Calculated properties

Q: What does r²SCAN give for As<sub>7</sub>Re<sub>3</sub> (Im-3m)?
A: The real permittivity ε′ at 633 nm is 32 and the imaginary part of the dielectric function at 633 nm is 14.

Task: estimate the r2SCAN+rVV10 result for Cs4Y3NpTe8 (R-3m).
Answer: per-atom electron population of the occupied Cs(5p) states 6.0, band center ε_5p − E<sub>VBM</sub> of occupied Cs states -9.24 eV, per-atom electron population of the occupied Y(4d) states 1.8, per-atom electron population of the occupied Np(6d) states 2.0, per-atom electron population of the occupied Np(5f) states 4.2 and band center ε_5f − E<sub>VBM</sub> of occupied Np states -0.56 eV

Task: estimate the HSE06 result for CaF<sub>9</sub>Mn<sub>2</sub>Rb<sub>3</sub> (P-3m1).
Answer: maximum absolute local magnetic moment on Mn (atomic-sphere integration) 4.26 μ_B

Task: estimate the r2SCAN+rVV10 result for the 121Sb Mössbauer spectrum of Ca6RuSb2 (P-62m).
Answer: Sb isomer shift δ (vs. InSb) 1.48 mm/s, Sb quadrupole coupling constant 1.23 mm/s, principal component of the electric field gradient at the antimony site -2.80 ×10²¹ V/m² and asymmetry parameter of the electric field gradient at Sb 0.00

Task: estimate the HSE06 result for C<sub>15</sub>H<sub>15</sub>F<sub>3</sub>N<sub>4</sub>O<sub>2</sub> (P-1).
Answer: calculated band gap 3.35 eV

Q: What does r²SCAN give for F<sub>5</sub>Pb<sub>2</sub>Rb (Immm)?
A: The average atomic basin volume of rubidium from Bader analysis is 26.1 Å3, the average atomic basin volume of lead from Bader analysis is 21.2 Å3 and the average atomic basin volume of fluorine from Bader analysis is 16.2 Å3.

Q: What does r2SCAN+rVV10 give for Ag<sub>2</sub>AuSnTe<sub>4</sub> (I-42m)?
A: The bare plasma frequency ω<sub>pl</sub> is 2.88 eV, the root-mean-square Fermi velocity is 4.56 ×10⁵ m/s, the ρ<sub>0λ</sub> product is 29.7 ×10⁻¹⁶ Ω m², the minimum plasma energy ħω_p is 2.82 eV, the maximum plasma frequency is 2.91 eV and the ρλ along the most favorable axis is 28.9 ×10⁻¹⁶ Ω m².

Q: What does r²SCAN give for Ga<sub>4</sub>Ir<sub>2</sub>Sr<sub>3</sub> (C2/m)?
A: The mean atoms-in-molecules (AIM) charge on Sr is 1.35 e, the mean atoms-in-molecules (AIM) charge on Ir is -1.44 e and the mean atoms-in-molecules (AIM) charge on Ga is -0.30 e.

Q: What does r²SCAN give for Cu<sub>2</sub>PtSc<sub>2</sub> (Immm)?
A: The g(E<sub>F</sub>) is 0.52 per eV per atom.

Task: estimate the r2SCAN shifted to the HSE06 gap result for GdBi2AuO6 (P2/m).
Answer: index of refraction at 34° to the a-axis for a wavelength of 589 nm 2.34, n<sub>b</sub>(589 nm) 2.51 and 589 nm refractive index for polarization 25° off the c-axis 2.57

Q: What does r2SCAN with spin–orbit coupling give for C<sub>14</sub>H<sub>20</sub>Br<sub>2</sub>O<sub>2</sub> (P2<sub>1</sub>/c)?
A: The SOC-induced valence-band spin splitting is 0.00 meV, the spin-splitting parameter α of the valence band is 0.00 eV Å, the spin-orbit-induced spin splitting in the conduction band is 0.00 meV and the spin-splitting coefficient α for conduction electrons is 0.00 eV Å.

Task: estimate the r²SCAN result for La<sub>4</sub>O<sub>9</sub>Sr<sub>3</sub> (Cc).
Answer: incompressibility 99 GPa

Q: What does r2SCAN+U give for CdCrF<sub>6</sub>Rb (Imma)?
A: The closest Cr–F contact distance is 1.90 Å, the closest Cd–F contact distance is 2.15 Å and the closest Rb–F contact distance is 2.94 Å.

Task: estimate the r²SCAN result for As<sub>3</sub>GeLa<sub>2</sub>Ni<sub>4</sub> (P-4m2).
Answer: unscreened free-electron (Drude) plasma energy 3.71 eV, minimum unscreened plasma energy over polarizations 2.79 eV, lowest-energy plasmon 15.79 eV, solar absorptivity of the opaque material 48 %, light transmittance τ<sub>v</sub> of a 10 nm layer 32 % and width of the photon-energy range with hyperbolic dispersion 0.00 eV

Q: What does r2SCAN+rVV10 give for SeTeTi (P2<sub>1</sub>/m)?
A: The lightness (L*) is 63, the a* is 6, the CIE b* is -2 and the CIE 1976 a,b chroma is 6.

Q: What does r²SCAN give for the 99Ru Mössbauer spectrum of Nb<sub>6</sub>Ru<sub>5</sub>V (Cmmm)?
A: The ⟨δ⟩ relative to Ru metal is 0.05 mm/s.

Q: What does r²SCAN give for C<sub>3</sub>Hf<sub>2</sub>Sn<sub>3</sub>Ti<sub>4</sub> (C2/c)?
A: The band center ε_5p − E<sub>F</sub> of occupied Sn states is -3.55 eV, the per-atom electron population of the occupied C(2p) states is 3.4 and the band center ε_2p − E<sub>F</sub> of occupied C states is -3.80 eV.

Q: What does r2SCAN+rVV10 give for C12H14N2NiO8 (P-1)?
A: The E<sub>form</sub> is -0.56 eV/atom.

Q: What does r²SCAN give for LaZr<sub>5</sub> (P-6m2)?
A: The principal component of the electric field gradient at the lanthanum site is -16.6 ×10²¹ V/m², the asymmetry parameter of the electric field gradient at La is 0.00, the absolute value of the nuclear quadrupole coupling constant of lanthanum is 82.5 MHz and the frequency of the uppermost La NQR line is 17.7 MHz.

Task: estimate the r²SCAN result for AlSr<sub>2</sub>Zn<sub>3</sub> (Cm).
Answer: per-atom electron population of the occupied Zn(3d) states 10, band center ε_3d − E<sub>F</sub> of occupied Zn states -7.25 eV, per-atom electron population of the occupied Al(3p) states 3.5 and band center ε_3p − E<sub>F</sub> of occupied Al states -1.73 eV

Task: estimate the r2SCAN+rVV10 result for Ta3TeBr7 (Cm).
Answer: average atomic basin volume of tantalum from Bader analysis 14.6 Å3, average atomic basin volume of tellurium from Bader analysis 35.3 Å3 and average atomic basin volume of bromine from Bader analysis 31.3 Å3

Task: estimate the r2SCAN+rVV10 result for Ca<sub>2</sub>GaNSr (P4/mmm).
Answer: real permittivity ε′ at 633 nm 3.9 and imaginary part of the dielectric function at 633 nm 5.2

Task: estimate the r2SCAN+U result for Cs<sub>2</sub>O<sub>7</sub>Pu<sub>2</sub>Sr (Aem2).
Answer: Pu-projected spin moment magnitude from a calculation with spin-orbit coupling 2.47 μ_B

Task: estimate the r²SCAN result for CaF<sub>5</sub>Zn (C2/c).
Answer: average atomic basin volume of calcium from Bader analysis 11.7 Å3, average atomic basin volume of zinc from Bader analysis 7.3 Å3 and average atomic basin volume of fluorine from Bader analysis 15.9 Å3

Q: What does r²SCAN give for Ag<sub>2</sub>BFO<sub>2</sub> (Cmcm)?
A: The energy spacing of the two uppermost valence bands is 0.29 eV.

Task: estimate the r²SCAN result for BaRu2Ge2 (Fddd).
Answer: per-atom electron population of the occupied Ba(5p) states 6.0, band center ε_5p − E<sub>F</sub> of occupied Ba states -13.34 eV, per-atom electron population of the occupied Ru(4d) states 7.6, band center ε_4d − E<sub>F</sub> of occupied Ru states -2.04 eV, per-atom electron population of the occupied Ge(4s) states 1.4 and band center ε_4s − E<sub>F</sub> of occupied Ge states -8.77 eV

Task: estimate the r²SCAN result for Mg<sub>2</sub>NbRh<sub>3</sub> (P-3m1).
Answer: principal component of the electric field gradient at the magnesium site -0.14 ×10²¹ V/m², asymmetry parameter of the electric field gradient at Mg 0.00, absolute value of the nuclear quadrupole coupling constant of magnesium 0.670 MHz, frequency of the uppermost Mg NQR line 0.201 MHz, principal component of the electric field gradient at the niobium site 2.30 ×10²¹ V/m² and asymmetry parameter of the electric field gradient at Nb 0.00

Task: estimate the r²SCAN result for Fe<sub>2</sub>NbSn (Fm-3m).
Answer: reflectance at a wavelength of 450 nm 53 %, reflectance at a wavelength of 550 nm 47 %, reflectance at a wavelength of 633 nm 51 % and reflectance at a wavelength of 650 nm 52 %

Q: What does r2SCAN+rVV10 give for SSeSn<sub>4</sub>Te<sub>2</sub> (P2/m)?
A: The band center ε_5p − E<sub>F</sub> of occupied Te states is -3.41 eV, the per-atom electron population of the occupied Se(4p) states is 4.5, the band center ε_4p − E<sub>F</sub> of occupied Se states is -3.87 eV, the per-atom electron population of the occupied S(3p) states is 4.6 and the band center ε_3p − E<sub>F</sub> of occupied S states is -3.87 eV.

Q: What does r²SCAN give for Ca<sub>3</sub>Cu<sub>2</sub>Ge<sub>3</sub> (Cmcm)?
A: The shear modulus of elasticity is 44.2 GPa, the elastic modulus (E) is 108 GPa, the transverse contraction ratio is 0.22, the density is 4.74 g/cm^3, the bulk modulus −V(∂P/∂V) is 64.2 GPa and the elastic anisotropy index Aᵁ is 0.08.

Q: What does r²SCAN give for In<sub>4</sub>Mg<sub>7</sub>Sr<sub>3</sub> (C2/m)?
A: The Sr 4d projected DOS at the Fermi level (states/eV per Sr atom) is 0.64, the In 5s projected DOS at the Fermi level (states/eV per In atom) is 0.027 and the In 5p projected DOS at the Fermi level (states/eV per In atom) is 0.72.

Task: estimate the r²SCAN result for Ge<sub>2</sub>Ni<sub>4</sub>Sc<sub>3</sub>Si<sub>2</sub> (Immm).
Answer: principal component of the electric field gradient at the nickel site -2.73 ×10²¹ V/m², asymmetry parameter of the electric field gradient at Ni 0.48, absolute value of the nuclear quadrupole coupling constant of nickel 10.7 MHz, frequency of the uppermost Ni NQR line 5.55 MHz, principal component of the electric field gradient at the germanium site 9.51 ×10²¹ V/m² and asymmetry parameter of the electric field gradient at Ge 0.18